Calculated properties

Within r2SCAN on r2SCAN+rVV10 geometries, an Al atom (bonded to 2 C and Cl, and to F of the surface) of intact adsorbed AlMe2Cl on SiO2(101) (α-cristobalite, 4.9 F nm⁻²) (areal coverage of 0.61 per square nanometer) is found to have an Al Bader charge (ground state) of 2.31 e, a Bader charge on core-ionised Al, counting the hole's positive charge of 2.40 e and a screening electrons gained by the adsorbate with the core hole (Bader count, which overstates charge transfer) of 0.08.
Within r2SCAN on r2SCAN+rVV10 geometries, a surface Al atom (bonded to 3 O, and to Cl of the adsorbate; 0.2 Å above the adsorbate-free surface's top heavy atom; one of 2 alike) beside intact adsorbed SiH2Cl2 on pristine (0001) facet of α-phase Al2O3 (areal coverage of 0.73 per square nanometer) (remark: at best metastable, as a reacted form is lower) is found to have an Al Bader charge (ground state) of 2.45 e and a Bader charge on core-ionised Al, counting the hole's positive charge of 2.87 e.